Simulation summary

Compound; Space group; Case; Theory; Remark; E_f [eV]
EuAu2Ge2; I4/mmm; neutral Ge vacancy, 25-atom cell, from the pure elements; r²SCAN; doubtful: it includes the strain energy of another functional's geometry; 0.82
monoclinic IrSn4; C2/m, no. 12; neutral interstitial hydrogen, 30-atom cell, Ir-rich; HSE06; doubtful: it includes the strain energy of another functional's geometry; 0.58
triclinic PbSnSTe; P-1, no. 2; neutral tellurium-site vacancy (next to 2 Pb and 4 Sn), 32-atom cell, from the pure elements; r2SCAN+SOC; doubtful: it includes the strain energy of another functional's geometry; 1.47
monoclinic Hf5ZrN4O6; Cm, no. 8; neutral hafnium-site vacancy (site 4 of 5), 32-atom cell, from the pure elements; optB86b-vdW; doubtful: it includes the strain energy of another functional's geometry; 13.88
cubic CsTe2O6; Fd-3m, no. 227; neutral interstitial nitrogen, 36-atom cell, from the pure elements; PET-OMat-S (machine-learned potential); -; 2.68
rhombohedral Zr6RuIn; R-3, no. 148; neutral interstitial indium, 32-atom cell, from the pure elements; HSE06; doubtful: it includes the strain energy of another functional's geometry; 1.49
tetragonal Mn2Pd9Al; P4/mmm, no. 123; neutral palladium-site vacancy (site 3 of 4), 48-atom cell, from the pure elements; PET-OMat-S (machine-learned potential); -; 1.48
tetragonal Ca2AgAl7; P4mm, no. 99; neutral aluminum-on-silver antisite, 40-atom cell, from the pure elements; r2SCAN+SOC; doubtful: it includes the strain energy of another functional's geometry; 0.49
tetragonal RuRhPt2Al4; P4mm, no. 99; neutral aluminum-site vacancy (next to 8 Pt), 32-atom cell, from the pure elements; PBEsol; -; 1.49
orthorhombic SrLaAgS2Te; Cmcm, no. 63; neutral tellurium-site vacancy, 36-atom cell, from the pure elements; PBEsol; -; 2.23
monoclinic KC2N2I; C2/m, no. 12; neutral potassium-site vacancy, 24-atom cell, from the pure elements; LDA; doubtful: it includes the strain energy of another functional's geometry; 5.27
orthorhombic In6P2AsSb3; Pmm2, no. 25; neutral interstitial indium, 24-atom cell, from the pure elements; MACE-MPA-0 (machine-learned potential); -; 1.29
hexagonal Ti6TaSiC4; P-6m2, no. 187; neutral carbon-site vacancy (site 1 of 2), 48-atom cell, from the pure elements; r²SCAN; -; 2.55
rhombohedral TiRuO3; R-3, no. 148; neutral ruthenium-site vacancy, 40-atom cell, from the pure elements; HSE06; doubtful: it includes the strain energy of another functional's geometry; -0.10
tetragonal Sn3GeSi2; I-4m2, no. 119; neutral interstitial tin, 30-atom cell, from the pure elements; HSE06; doubtful: it includes the strain energy of another functional's geometry; 3.37
cubic AuCu4In; F-43m, no. 216; neutral gold-on-indium antisite, 24-atom cell, from the pure elements; PBEsol; -; 0.39